Simulation summary

Experimentally, unstrained HgSe (F-43m) has a band gap of 0.0 eV (zero-gap material). Within HSE06+D3(BJ), orthorhombic HgSe (space group Pnma) ((100) biaxial strain, ε∥ = -2.25%, ε⊥ = 0) is found to have a calculated smallest valence-to-conduction band gap at the same k-point of 0.768 eV, a strain energy of 7.512 meV per atom and a half-trace of the in-plane stress tensor (compression negative) of -2.137 GPa. triclinic CdInAlSe3Te (space group P1) was studied in r²SCAN+rVV10+SOC, where its calculated smallest valence-to-conduction band gap at the same k-point equals 1.614 eV. thortveitite-type Sc2Ge2O7 (biaxial ε∥ = +3%, (100) plane) was studied in optB88-vdW, where its calculated smallest valence-to-conduction band gap at the same k-point equals 3.953 eV. When unstrained LiF (NaCl structure, Fm-3m) is measured, the band gap is 13.6 eV. Within HSE06, LiF (space group Fm-3m) (+0.8% biaxial strain in the (110) plane) is found to have a calculated smallest valence-to-conduction band gap at the same k-point of 11.34 eV. monoclinic ScGa2AlN4 (space group P2/m) (using the ScIn2AlN4 cell parameters) was studied in HSE06, where its calculated smallest valence-to-conduction band gap at the same k-point equals 2.015 eV. RaPdF6 (space group R-3m) was studied in HSE06, where its calculated smallest valence-to-conduction band gap at the same k-point equals 4.373 eV. Within HSE06, NaAlS2 (space group R-3m) is found to have a calculated smallest valence-to-conduction band gap at the same k-point of 4.086 eV. cubic LiYPdPb (space group F-43m) (using the LiYPdSn cell parameters) was studied in MS2, where its calculated smallest valence-to-conduction band gap at the same k-point equals 0.917 eV. Within PBEsol+D3(BJ), B2NP (space group P-4m2) (+3% biaxial strain in the (110) plane) is found to have a calculated smallest valence-to-conduction band gap at the same k-point of 1.121 eV. monoclinic CH5NO2 (space group Pc) was studied in DD-RSH-CAM, where its calculated smallest valence-to-conduction band gap at the same k-point equals 10.10 eV. Within HSE06, CsSnSb (space group R3m) (on the lattice of RbSnSb) is found to have a calculated smallest valence-to-conduction band gap at the same k-point of 0.682 eV. Within PBEsol+SOC, tetragonal BiVO4 (space group I4_1/a) (using the YVO4 cell parameters) is found to have a calculated smallest valence-to-conduction band gap at the same k-point of 1.807 eV. tetragonal Na5AuO2Te (space group P4/mmm) was studied in HSE06, where its calculated smallest valence-to-conduction band gap at the same k-point equals 2.509 eV. Within evGW0@r²SCAN, rhombohedral KBiSSe (space group R3m) is found to have a calculated smallest valence-to-conduction band gap at the same k-point of 2.554 eV. rhombohedral LiIrS2 (space group R-3m) was studied in PBEsol, where its calculated smallest valence-to-conduction band gap at the same k-point equals 1.061 eV. tetragonal CsIn2ClBr2 (space group I4/mmm) was studied in evGW@r²SCAN, where its calculated smallest valence-to-conduction band gap at the same k-point equals 3.762 eV.